Calculated properties

rev-vdW-DF2 gives the dissociation of adsorbed CH3NC(CH2)O into adsorbed CH3NC(CH)O and H on Ru(10-11) a C-H bond length in the transition state (breaking bond) of 1.57 Å, a modulus of the imaginary harmonic frequency of the transition structure on a rigid slab of 832 cm-1, a net QTAIM charge on the adsorbate in the transition state of -0.74 e and a ZPE difference between transition state and initial state of -0.13 eV.
rev-vdW-DF2 predicts that the dissociation of adsorbed CH2CHCCH2 into adsorbed CH2CHCCH and H on Mo(110) has a C-H bond length in the transition state (breaking bond) of 1.49 Å, a modulus of the imaginary harmonic frequency of the transition structure on a rigid slab of 892 cm-1, a net QTAIM charge on the adsorbate in the transition state of -1.54 e and a ZPE difference between transition state and initial state of -0.13 eV.